Computed values

When (110) cleavage of cubic copper (Cu) (Fm-3m) (interlayer spacing 1.26 Å at the cleavage plane) is calculated with r2SCAN meta-GGA, the unrelaxed separation energy at an opening displacement of 0.15 Å is 0.104 J/m², the unrelaxed separation energy at an opening displacement of 0.3 Å is 0.349 J/m², the unrelaxed separation energy at an opening displacement of 0.45 Å is 0.661 J/m², the unrelaxed separation energy at an opening displacement of 0.56 Å is 0.906 J/m², the unrelaxed separation energy at an opening displacement of 0.6 Å is 0.997 J/m² and the unrelaxed separation energy at an opening displacement of 0.8 Å is 1.440 J/m².
When (111) cleavage through a layer of substitutional Cr on Al sites in cubic aluminium (Al) (Fm-3m) (chromium sheet concentration 3.63/nm², equivalent to 1 in every 4 primitive planar cells, neutral supercell, split at an interlayer distance of 2.30 Å) is calculated with r2SCAN meta-GGA, the unrelaxed separation energy at an opening displacement of 2.2 Å is 1.796 J/m² and the ideal work of separation (rigid, fully separated) is 2.001 J/m².
When cleavage fracture along a (111) sheet of H_i defects in cubic elemental silicon (Si) (Fd-3m) (hydrogen sheet concentration 1.95/nm², equivalent to 1 in every 4 primitive planar cells, neutral supercell, split at an interlayer distance of 2.36 Å) is calculated with r2SCAN meta-GGA (remark: may be of another magnetic state), the unrelaxed separation energy at an opening displacement of 0.25 Å is 0.212 J/m², the unrelaxed separation energy at an opening displacement of 0.45 Å is 0.533 J/m², the unrelaxed separation energy at an opening displacement of 0.55 Å is 0.706 J/m², the unrelaxed separation energy at an opening displacement of 0.65 Å is 0.879 J/m², the unrelaxed separation energy at an opening displacement of 0.9 Å is 1.293 J/m² and the unrelaxed separation energy at an opening displacement of 1.4 Å is 1.961 J/m².
We ran DFT (PBEsol) on (0001) cleavage through a layer of substitutional S on Co sites in hexagonal cobalt metal (Co) (P63/mmc) (sulfur sheet concentration 4.78/nm², equivalent to 1 in every 4 primitive planar cells, neutral supercell, split at an interlayer distance of 1.98 Å) and found that its unrelaxed separation energy at an opening displacement of 2.2 Å is 3.667 J/m² and its ideal work of separation (rigid, fully separated) is 3.943 J/m².
When (0001) cleavage of hexagonal tantalum(III) nitride (TaN) (P-6m2) (WC-type, cleaved between atomic layers 1.44 Å apart to give Ta- and N-terminated surfaces) is calculated with r2SCAN meta-GGA (remark: r2SCAN probably overstates the clean faces' magnetism), the unrelaxed separation energy at an opening displacement of 1.05 Å is 7.652 J/m², the unrelaxed separation energy at an opening displacement of 1.4 Å is 9.338 J/m², the unrelaxed separation energy at an opening displacement of 1.9 Å is 10.571 J/m², the unrelaxed separation energy at an opening displacement of 2.6 Å is 11.302 J/m², the unrelaxed separation energy at an opening displacement of 3.6 Å is 11.558 J/m² and the ideal work of separation (rigid, fully separated) is 11.664 J/m².
When (0001) cleavage of hexagonal elemental ruthenium (Ru) (P63/mmc) (interlayer spacing 2.13 Å at the cleavage plane) is calculated with r2SCAN meta-GGA, the unrelaxed separation energy at an opening displacement of 0.15 Å is 0.211 J/m², the unrelaxed separation energy at an opening displacement of 0.3 Å is 0.681 J/m², the unrelaxed separation energy at an opening displacement of 0.45 Å is 1.251 J/m², the unrelaxed separation energy at an opening displacement of 0.51 Å is 1.487 J/m², the unrelaxed separation energy at an opening displacement of 0.6 Å is 1.841 J/m² and the unrelaxed separation energy at an opening displacement of 0.8 Å is 2.594 J/m².